DFT results

[DFT (r2SCAN)] MgSc2Ru (P4/mmm, no. 123): Debye temperature from elastic constants = 366.0 K